Rb<sub>2</sub>TiF<sub>6</sub> (P-3m1, #164); PET-OMat-S (machine-learned potential); volume 17 Å³ per atom
rock-salt AgCl, shear strain of +3% between the [001] and [110] directions; GW (G0W0@PBE); calculated smallest direct gap 4.421 eV [experiment: unstrained AgCl (Fm-3m): smallest direct gap 5.15 eV]
Co<sub>2</sub>ZrSi<sub>2</sub> (I4/mmm, #139), ε_[110] = -2.25%, uniaxial; SevenNet-0 (machine-learned potential); volume 13 Å³ per atom
SrRuNO<sub>2</sub> (P4/mmm, #123); DFT-PBE; density of states within about 0.2 eV of the Fermi level 0.589 states/eV per atom; spin polarisation near the Fermi level -17.96 %; largest spin moment on one atom 0.441 μB
Y<sub>2</sub>Sc<sub>3</sub>N<sub>5</sub> (C2/m, #12), ε_[100] = +0.8%, uniaxial; DFT-PBEsol; lattice constant a 10.96 Å; lattice constant b 3.266 Å; lattice constant c 8.034 Å; density 5.080 g/cm³; mean distance to the nearest neighbour 2.267 Å; shortest distance from N to its first shell of neighbours 2.247 Å
ordered Mg<sub>0.5</sub>Zn<sub>0.5</sub>O (C2/m, #12), [010] axis strained by +3%, remaining dimensions unchanged; MACE-MPA-0 (machine-learned potential); energy relative to the unstrained cell 7.653 meV/atom; uniaxial stress, positive in tension 7.895 GPa
EuTlSSe (R3m, #160); DFT-PBE; volume 29 Å³ per atom
calcite-type VBO3 (R-3c), spins alternating (0001) planes; WC (remark: doubtful: it includes the strain energy of another functional's geometry); energy relative to the ferromagnetic start 127.1 meV per V atom
Y2Pd2SiTe (R3m); PET-OMat-S (machine-learned potential); elastic constant C44 33.56 GPa; Poisson's ratio (Hill average) 0.309; longitudinal speed of sound in a polycrystal 4.359 km/s; transverse speed of sound in a polycrystal 2.289 km/s; elastic Debye temperature 268.5 K
TiSe<sub>2</sub>, isolated sheet; PBE+SOC; work function 5.3 eV
ordered W<sub>0.5</sub>Mo<sub>0.5</sub>Se<sub>2</sub> (P-6m2, #187), biaxially strained by -1% in the (0001) plane; rev-vdW-DF2; volume 20 Å³ per atom
elpasolite Cs<sub>2</sub>LiLaCl<sub>6</sub>, pressure: 1 GPa; HSE06@PBE (remark: doubtful: the result may have an error that comes from the set-up or the analysis); calculated smallest direct gap 8.335 eV
ordered In<sub>0.5</sub>Ga<sub>0.5</sub>P<sub>0.5</sub>Sb<sub>0.5</sub> (P3m1, #156), biaxially strained by -2.4% in the (0001) plane; DFT-PBEsol (remark: without LO-TO splitting); top optical phonon 336 cm⁻¹
ordered Hf<sub>0.5</sub>Zr<sub>0.5</sub>N (P-3m1, #164), 12% unlike-species pairs, P-3m1 ordering; WC (remark: doubtful: it includes the strain energy of another functional's geometry); energy relative to the P3m1 order 1.146 meV/atom
PbSrSn<sub>2</sub>O<sub>6</sub> (Fm-3m, #225); PW91 (remark: doubtful); hole mass (harmonic mean over directions) 1.202 m_e
NbRu (P-6m2, #187), fixed MoRu cell; MACE-MPA-0 (machine-learned potential); lowest optical phonon at the zone centre (negative if imaginary) 79.72 cm⁻¹